CaCoRhO4 [Pnma] / DFT-r2SCAN / ΔHf: -1.77 eV per atom
SrAl2O(BO3)2 [P312] / DFT-r2SCAN / bulk modulus B: 103 GPa